[r²SCAN+rVV10] HBr on an otherwise clean Au(111) surface, 0.86 intact molecules per nm² (remark: the real surface's reconstruction is left out): minimum H-Au distance between adsorbate H and surface Au = 2.17 Å, largest-magnitude change in Br-H bond length on adsorption (signed) = 0.049 Å